Computed values

ZnAl2Te4 (I-4) was studied in DFT-r2SCAN, where its atomic volume equals 31.0 Å³ per atom. tetragonal ZnFe6Ge (No. 123) was studied in DFT (LDA), where its atomic volume equals 11.1 Å³ per atom.